Simulation summary

Task: estimate the HSE result for the (001) surface plane of BaIrGe [#198] (6.7 Å slab) (remark: doubtful).
Answer: calculated smallest direct gap 0.425 eV